Computed values

compound; case; functional; remark; surface excess energy per unit area relative to the parent crystal, averaged over both sides [J/m^2]; energy above the bulk monoclinic (P21/c) polymorph [meV per cation]; absolute value of the vacuum-level discontinuity across the film [eV]
t-ZrO₂ (100) slab in vacuum (P42/nmc, 4 cation layers); indices based on a 3.6 × 3.6 × 5.2 Å unit cell, bare surfaces; HSE06 on r2SCAN+rVV10 geometries; "not checked against measurements; the film left that phase as it relaxed, and what it became depends on the search"; 1.074; 722.1; 0.00